r2SCAN predicts that AsTeS2 [P1] has a refractive indices for light polarised (at θ = 87° from z and φ = 170° from x) of 2.372, a refractive indices for light polarised (at θ = 4° from z and φ = 39° from x) of 2.823 and a refractive indices for light polarised (at θ = 87° from z and φ = −100° from x) of 3.140.
r2SCAN and r2SCAN+rVV10 predicts that CdAg2SiSe4 [I-42m] has a refractive indices for light polarised (across c) of 2.680 and a refractive indices for light polarised (along c) of 2.698.